First-principles data

| formula | system | method | remark | r(As-Si), bond formed, in the product geometry [Å] | r(H-Si), bond formed, in the product geometry [Å] |
|---|---|---|---|---|---|
| clean Si(001)-(2×1) surface | reaction AsH2C(CH3)3(g) → AsHC(CH3)3* + H* (dissociative adsorption) at neighbouring atoms of two dimers in one row (bare Si and bare Si), A = 2.36 nm² per surface cell | r2SCAN+rVV10 | the path was followed in a higher electronic state | 2.38 | 1.49 |